Simulation summary

r2SCAN meta-GGA gives the (20-25) twinning boundary in the WC-type phase of MoP (remark: a lower structure may exist; may depend on the cell's size) a shortest Mo-Mo distance of 2.59 Å, a shortest Mo-P distance of 2.38 Å and a shortest P-P distance of 3.00 Å.

r2SCAN meta-GGA gives the Σ13 (510)[001] symmetric tilt grain boundary in bcc Mo a shortest Mo-Mo distance of 2.54 Å.

r2SCAN meta-GGA predicts that the (312) twin boundary of C11b-structured MoSi2 has a shortest Mo-Mo distance of 3.12 Å, a shortest Mo-Si distance of 2.42 Å and a shortest Si-Si distance of 2.42 Å.